* Sc2InGe2 (P4/mbm): DFT (r2SCAN) calculated band-gap energy 0.00 eV
* Ca2Be3SnAs4 (R-3m): hybrid DFT (HSE06) calculated band-gap energy 0.19 eV
* KYZrO4 (Pmc21): DFT (r2SCAN) calculated band-gap energy 4.42 eV
* TlBa2F5 (Cm): r²SCAN+rVV10 calculated band-gap energy 3.59 eV